[ωB97M-V/SMD//B3LYP-D4 with no outer waters] [Ti(C₃H₂O₄)(OH)₃(H₂O)]- in aqueous media, distorted octahedral, singlet, ligand bound by 2 carboxyl O; ligand, in any protonation state: malonate: smallest Wiberg index between titanium and a coordinated carboxyl oxygen = 0.42, maximum bond order (Wiberg) between Ti and a coordinated carboxyl O = 0.46, smallest Ti–O(hydroxide) Wiberg bond index (WBI) = 0.91, max. WBI(Ti–OH) = 0.95, Wiberg index of the titanium–water bond = 0.21